DFT results

When I-42d ZnSnP2(110) on P-4m2 Ga2AsP(112) [zincblende (110)], fit 3 is calculated with r2SCAN+rVV10 with dielectric-dependent hybrid r2SCAN band edges (remark: not checked against measurements), the valence offset (film less substrate) is -0.12 eV and the conduction offset (film less substrate) is -0.18 eV.
When WN(10-10) (P-6m2)/Sr3P4(110) (Fdd2) is calculated with r2SCAN+rVV10, the shortest distance across is 2.27 Å and the interface dipole is 1.93 eV.
We ran HSE06 with spin–orbit coupling on the In0.5625Ga0.4375P0.9375Sb0.0625–In0.75Ga0.25P0.75Sb0.25 heterointerface, coherently strained to (001)-oriented AlP0.5Sb0.5 and found that its electron barrier from the first layer into the second is -0.168 eV, its hole barrier from the first layer into the second is -0.392 eV, its calculated first layer's gap is 1.399 eV and its calculated second layer's gap is 0.840 eV.
We ran r2SCAN+rVV10 with HSE06 band edges on P4/mbm V3B2(100) on F-43m AlP(110) (remark: this method failed a lab check: a barrier's change between two metals on one substrate) and found that its electron barrier is 0.50 eV and its hole barrier is 1.77 eV.
When the Pb0.5Ca0.5GeO3–LaAlO3 heterointerface, coherently strained to (001)-oriented Pb0.5Ca0.5GeO3 is calculated with a dielectric-dependent hybrid with spin–orbit coupling, the hole barrier from the first layer into the second is 1.179 eV, the calculated first layer's gap is 1.842 eV and the calculated second layer's gap is 5.633 eV.
When SiS2(100) (Ibam)/BaMg2Bi2(0001) (P-3m1) is calculated with r2SCAN+rVV10, the work of separation is 0.16 J/m², the shortest distance across is 2.68 Å and the interface dipole is -0.37 eV.
We ran r2SCAN+rVV10 on TiO2(100) (P4_2/mnm)/Ga2O3(100) (C2/m) and found that its work of separation is 0.71 J/m², its shortest distance across is 1.92 Å and its interface dipole is 0.55 eV.
When Au2O3(010) (Fdd2) deposited on La2Zr2O7(110) (Fd-3m) is calculated with r2SCAN+rVV10 with HSE06 band edges, the valence offset (film less substrate) is 0.26 eV and the conduction offset (film less substrate) is -2.79 eV.
When NiSi2(111)/Si(111) interface (type A) with Zr substituted for Ni (0.49 × 10¹⁴ atoms per square centimeter) is calculated with DFT-r2SCAN (remark: another sort of site lies lower; an idealized interface; this method failed its lab check), the segregation energy (from the interior of NiSi2) is -1.11 eV and the shift of the electron barrier (doped less clean) is -0.12 eV.
When a film of Sr(111) on Ti-terminated 211 MAX-structured Ti2AlC(0001) is calculated with r2SCAN+rVV10, the work of separation is 2.03 J/m², the work of adhesion (at most twice the metal's surface energy) is 0.86 J/m², the contact angle is 0 degrees and the spacing is 3.05 Å.
We ran r2SCAN+rVV10 with HSE06 band edges on the Sc(0001)/ML HfSe2 contact (remark: this method failed a lab check: a barrier's change between two contacts, against spectra) and found that its electron barrier is 0.15 eV and its hole barrier is 0.986 eV.
When WTeSe on WS2 is calculated with HSE06 with r2SCAN's spin-orbit shift, the calculated lower sheet's gap is 2.044 eV and the calculated upper sheet's gap is 1.493 eV.
When a VPt/H-terminated diamond(110) Schottky contact is calculated with r2SCAN with HSE06 band edges (remark: this method failed its lab check), the electron barrier is 4.85 eV and the hole barrier is 0.45 eV.
When NbTe2(20-1) (C2/m)/ZnS(100) (F-43m) is calculated with r2SCAN+rVV10 (remark: this method failed a lab check: work of separation), the work of separation is 0.33 J/m².
When largely disordered IrLu on amorphous Al2O3 with 2 O/nm² between them is calculated with DFT-r2SCAN (remark: a learned potential made the glass), the work function of the parted electrode is 3.295 eV and the unrelaxed work of separation is 4.218 J/m².
We ran DFT-HSE06 on S in place of Si at the interface of MoSi2(001) on Si(110) (1.59×10¹⁴ per cm²) (remark: an idealized interface; the same calculation in r2SCAN failed its lab check) and found that its shift of the electron barrier (doped less clean) is -0.11 eV.